Simulation summary

[MACE-MPA-0 (machine-learned potential)] PtNi2CuCo4 in P4mm, #99 (remark: without LO-TO splitting): highest-frequency Γ mode without LO–TO splitting = 248 cm⁻¹
[r²SCAN+rVV10] Ta7Pd in Pm-3, #200: density of states N(E) averaged over approximately E_F ± 0.2 eV = 1.057 states/eV per atom
[DFT-r2SCAN] MgTcF6 in R-3, #148: lattice parameter c = 13.65 Å, ρ_calc = 3.837 g/cm^3, avg. NN distance r_NN = 1.941 Å, shortest Tc–X distance (X in the first shell) = 1.936 Å, first-shell Tc bond distance (max.) = 1.936 Å
[HISS+SOC] MgTaOs2 in P4/mmm, #123: density of states N(E) averaged over approximately E_F ± 0.2 eV = 0.473 states/eV per atom, ⟨v_F⟩ = 4.398 10⁵ m/s